Computed values

Calculations on N on O's site next to Zn on Ga's site in InGaZnO4 in P2/m (Ga and Zn ordered in rows, charge +3, C1 symmetry) with PBEsol at r²SCAN's lattice yield an average N–O bond length over 2 bonds to the defect N of 1.357 Å.

Calculations on the N(O)–Si(Zr) pair in baddeleyite (ZrO2) (q = +3, 3-coordinate O site, point group C1) with r²SCAN yield an average N–O bond length over 2 bonds to the defect N of 1.430 Å, an average Si–O bond length over 3 bonds to the defect Si of 1.743 Å and a total spin magnetic moment of 0 μB.